| crystal | case | theory | remark | result |
|---|---|---|---|---|
| Si(100)-2×1 slab with the dangling bond of every dimer atom saturated by one H | reaction Si-H* + B(OiPr)3 → Si-B(OiPr)2* + iPrOH (ligand exchange on a hydrogen-ended surface), 1.18 nm² surface cell | HSE06-D3(BJ)//r2SCAN+rVV10 | its k-points omit Γ, so the gap may be too wide | E<sub>LUMO</sub> of the reacted slab vs. vacuum (any gas-phase product removed) -2.82 eV |
| amorphous indium gallium zinc oxide with an atomic ratio of In:Ga:Zn = 1:3:6 | O atom (bonded to 1 In, 1 Ga and 2 Zn at 1.85 to 2.21 Å), non-defective cell, melt-quench realization 8 | HSE06 on r2SCAN geometries | such values missed their lab check; a learned potential made the glass | ¹⁷O quadrupole coupling C_Q (eQV_zz/h) 2.53 MHz |
| substitutional Zr on the Ta site in amorphous Ta<sub>4</sub>N | mean across local environments, one per site | RPBE on r2SCAN geometries | not checked against measurements; a learned potential made the glass; only 1 site gave a value; sites were chosen for an easy hop of the host's atom | vacancy-mediated migration barrier into an adjacent Ta vacancy 0.77 eV; activation energy of the vacancy hop relative to that of Ta itself (difference in barriers minus vacancy binding) -0.98 eV |
| regular Al atom (as a self-trapping site) near the interface of amorphous Al2O3 on amorphous InGaZn4O7 | 3.7 Å from interface 2 in a-Al<sub>2</sub>O<sub>3</sub>, coordinated by 4 O | TASK | one site in one model; shallow levels aren't counted | stable charge q between the valence and conduction band edges of a-InGaZn<sub>4</sub>O<sub>7</sub> 0.00 e |